Calculated properties

| Compound | Space group | Case | Functional | Formation energy [eV] |
|---|---|---|---|---|
| Hf3CN2 | I4/mmm | neutral hafnium-site vacancy (next to 1 C and 5 N), 30-atom cell, from the pure elements | GGA-PBE | 3.02 |
| ordered Ge1.5Si1.5N4 | Pm | neutral nitrogen-site vacancy (site 4 of 8), 28-atom cell, from the pure elements | MACE-MPA-0 (machine-learned potential) | 4.69 |
| Hf3Ti3C2N4 | Cm | neutral hafnium-site vacancy (next to 3 C and 3 N), 36-atom cell, from the pure elements | GGA-PBEsol | 5.19 |
| BeGeAs2 | P3m1 | neutral hydrogen interstitial defect, 36-atom cell, from the pure elements | GGA-PBEsol | 0.84 |